When Cl2 adsorbed on hydroxylated monoclinic HfO2(-111), with 2.3 terminal OH and 2.3 bridging OH per nm² (coverage 0.76 per nm², intact) is calculated with HSE06-D3//r2SCAN+rVV10 (remark: not checked against measurements), the Ead (negative values indicate attraction to the surface) is -0.65 eV.
When OH adsorbed on a bare Cu2O(111) slab (non-dissociative adsorption, θ = 0.81 nm⁻²) is calculated with HSE06-D3//r2SCAN+rVV10 (remark: not checked against measurements; the gap nearly closes, so it's sensitive to the cell and method; distant slab atoms move, so it may depend on the cell's size; the surface is metastable, as it has a lower form), the Ead (negative values indicate attraction to the surface) is -2.93 eV.
When NMe2Pr adsorbed on bare Cu(111) (non-dissociative adsorption, θ = 1.14 nm⁻²) is calculated with r2SCAN+rVV10 (remark: this method missed its lab check), the Ead (negative values indicate attraction to the surface) is -1.15 eV.
We ran rev-vdW-DF2 on tBuCOOH adsorbed on bare RuO2(110) (non-dissociative adsorption, θ = 0.85 nm⁻²) (remark: the same calculation in r2SCAN+rVV10 missed its lab check; at best metastable, as a reacted form is lower in r2SCAN+rVV10) and found that its Ead (negative values indicate attraction to the surface) is -0.84 eV.
When RuCp2 adsorbed on Si(100)-(2×1), with one NH2 and one H on each dimer, and every NH2 on the same side of the row (non-dissociative adsorption, θ = 0.85 nm⁻²) is calculated with rev-vdW-DF2//r2SCAN+rVV10 (remark: not checked against measurements), the Ead (negative values indicate attraction to the surface) is -0.59 eV.
When atomic O adsorbed on α-quartz SiO2(0001) with 9.7 geminal silanols per nm² (coverage of 0.70 × 10¹⁴ cm⁻²) is calculated with ωB97M-V//r2SCAN+rVV10 (remark: the same calculation in r2SCAN+rVV10 missed its lab check; at best metastable, as a reacted form is lower in r2SCAN+rVV10; a bond of the surface opens), the Ead (negative values indicate attraction to the surface) is -0.94 eV and the Ead referenced to 0.5 O2 is 1.73 eV.
When H2O adsorbed on Ge(100)-(2×1), with one OH and one H on each dimer, and every OH on the same side of the row (coverage 0.78 per nm², intact) is calculated with rev-vdW-DF2//r2SCAN+rVV10 (remark: not checked against measurements), the Ead (negative values indicate attraction to the surface) is -0.66 eV.
We ran r2SCAN+rVV10//rev-vdW-DF2 on atomic I adsorbed on Ni/Si-terminated NiSi(010) (axes b < a < c) (remark: the same calculation in rev-vdW-DF2 missed its lab check) and found that its adsorption energy, with more negative values meaning stronger binding is -2.81 eV and its formation energy ΔEf with respect to gaseous HI and H2 is -1.72 eV.